[HSE06-D3(BJ)//r²SCAN+rVV10] β-Si3N4(0001) with a mixed termination of 6.0 NH2 nm⁻² and 6.0 NH nm⁻², etch step (*N)2(*NH)SiCl + HCl(g) → (*N)(*NH)SiCl2 + *NH (HCl breaking the Si-N back bond (to *N)), supercell cross-section 1.50 nm² (remark: not checked against measurements): reaction energy (from the separated reactants to the product) = 1.92 eV, reaction energy (from the separated reactants to the product, at the best site found) = 0.78 eV
[r²SCAN+rVV10//rev-vdW-DF2] the reaction Si3H8* → SiH3SiHSiH3* + H* on Si-terminated MnP-type RhSi(011) (axes b < a < c) precovered with 8.8 Cl per nm², 1.58 nm² cell (remark: not checked against measurements; an adsorbed state may be short-lived): reaction energy (each species adsorbed separately) = -1.57 eV